First-principles data

crystal; space group; functional; result
MgHgZnTe3; Imm2; PET-OMAD-S (machine-learned potential); "shear modulus (Hill average) 13.79 GPa; Young's modulus (Hill average) 37.17 GPa"
Al2PAs; Cm; PET-OMat-S (machine-learned potential); "shear modulus (Hill average) 42.41 GPa; Young's modulus (Hill average) 106.8 GPa; Poisson's ratio (Hill average) 0.259; Vickers hardness (empirical estimate) 6.404 GPa; longitudinal speed of sound in a polycrystal 6.597 km/s; transverse speed of sound in a polycrystal 3.762 km/s"